Task: estimate the r2SCAN on r2SCAN+rVV10 geometries result for a surface Mo atom (bonded to 10 Mo, and to C and Al of the adsorbate; 0.1 Å above the adsorbate-free surface's top heavy atom) beside reacted AlEt3 (split into C4H10Al (on Mo) and C2H5 (on Mo)) on bare Mo(110) (coverage 0.89 per nm²) (remark: other products may be lower).
Answer: Bader charge of Mo (ground state) 0.08 e and Bader charge of Mo (with the core hole, counting its charge) -0.39 e